First-principles data

The bound Ar–vacancy pair, with the vacancy on the Ni site, in Ni2Si (dinickel silicide) (space group Pnma, no. 62) (lowest inequivalent Ni site, Ar nearest neighbours: 10 Ni, 6 Si, including creation of the vacancy, Ar from Ar(g), removed Ni relative to pure Ni) was studied in RPBE on rescaled r²SCAN geometries (remark: not checked against measurements), where its solution energy (without zero-point energy) equals 8.82 eV and its solution energy (with zero-point energy from r2SCAN) equals 8.86 eV. Ni interstitial in a-HfAl2O5 (+1 charge state, Fermi level at the middle of the gap, averaged over supercells using the most stable site in each) was studied in HSE06 on r²SCAN geometries (remark: not checked against measurements; a learned potential made the glass; the glass settled further in some cells), where its solution energy (against a free Ni atom) equals -3.11 eV. The In interstitial in WN (tungsten mononitride) (space group Pm-3m, no. 221) was studied in PBEsol on r²SCAN geometries (remark: not checked against measurements; it pushes an atom of W off its site), where its solution energy (against bulk In) equals 4.13 eV. K on the Ta site in TaC (tantalum(IV) carbide) (space group Fm-3m, no. 225) was studied in PBEsol on r²SCAN geometries (remark: not checked against measurements), where its solution energy (against bulk K and bulk Ta) equals 6.87 eV. Sb on Nb's site in NbN (space group P-6m2) (rich limits set by the pure elements or spontaneous vacancies, ignoring other compounds) was studied in RPBE on r²SCAN geometries (remark: not checked against measurements), where its solution energy (Nb-rich, Sb from bulk Sb) equals 5.29 eV and its solution energy (N-rich, Sb from bulk Sb) equals 3.38 eV. Hf on the Ta site in Ta2N (tantalum heminitride) (space group P-31m, no. 162) was studied in RPBE on r²SCAN geometries (remark: not checked against measurements), where its solution energy (against bulk Hf and bulk Ta) equals -0.59 eV. Zn on the Si site in RhSi (rhodium monosilicide) (space group Pnma, no. 62) was studied in RPBE on r²SCAN geometries (remark: not checked against measurements), where its solution energy (against bulk Zn and bulk Si) equals 1.39 eV. Within r²SCAN+rVV10, one HF molecule in non-crystalline As2Se3 (lowest-energy solute site in one amorphous cell, centred 2.83 Å from the nearest atom of the solute-free host, minimum solute–host separation r(H–Se) = 2.12 Å) (remark: not checked against measurements; a learned potential made the glass) is found to have a solution energy (from the free gas, negative if bound) of -0.52 eV and a zero-point correction to the solution energy of 0.04 eV. a single Rh impurity in organosilicate low-k glass (SiCOH) with one methyl group for each three Si (-1 charge state, Fermi level at the middle of the gap, averaged over supercells using the most stable site in each) was studied in r²SCAN+rVV10 on r²SCAN geometries (remark: not checked against measurements; the glass is a bond-switching model), where its solution energy (against bulk Rh) equals 4.85 eV and its solution energy (against a free Rh atom) equals -0.94 eV. Vanadium on the Si site in RuSi (ruthenium monosilicide) (space group Pm-3m, no. 221) was studied in RPBE on r²SCAN geometries (remark: not checked against measurements; the lone guest isn't fully relaxed; a moment differs between the k-meshes), where its solution energy (against bulk V and bulk Si) equals 0.53 eV. Pd on the Si site in Ni3Si (trinickel silicide) (space group Pm-3m, no. 221) was studied in RPBE on r²SCAN geometries (remark: not checked against measurements), where its solution energy (against bulk Pd and bulk Si) equals 2.74 eV. One Xe atom in amorphous GeS2 (at one cell's lowest site, centred 3.34 Å from the nearest atom of the undisturbed glass, closest contact Xe to S 3.51 Å) was studied in PBE0-D3(BJ) on r²SCAN+rVV10 geometries (remark: not checked against measurements; a learned potential made the glass), where its solution energy (from the free gas, negative if bound) equals -0.28 eV. Within DFT (r2SCAN), Rh interstitial in a-Ta36Si14N50 (geometry-optimized from the largest cavities, site average) (remark: not checked against measurements; a learned potential made the glass; the glass settled further at some sites; an estimate, as the glass settled further at some sites) is found to have a solution energy (against bulk Rh) of -0.03 eV. Mo interstitial in a-GeSe (+5 charge state, Fermi level at the middle of the gap, averaged over supercells using the most stable site in each) was studied in DD-PBE0 on r²SCAN geometries (remark: not checked against measurements; a learned potential made the glass; an electronic state is unsure), where its solution energy (against a free Mo atom) equals -3.31 eV. Sb on the Ti site in TiSi (titanium monosilicide) (space group Pnma, no. 62) (chemical potentials bounded by the elemental phases or spontaneous vacancy formation, competing compounds not considered) was studied in DFT (r2SCAN) (remark: not checked against measurements), where its solution energy (Ti-rich, Sb from bulk Sb) equals 5.39 eV and its solution energy (Si-rich, Sb from bulk Sb) equals 3.78 eV. Within RPBE on r²SCAN geometries, the Sn interstitial in TaN (tantalum(III) nitride) (space group P-62m, no. 189) (remark: not checked against measurements; may not be converged with the cell's size; it pushes an atom of N off its site) is found to have a solution energy (against bulk Sn) of 10.96 eV.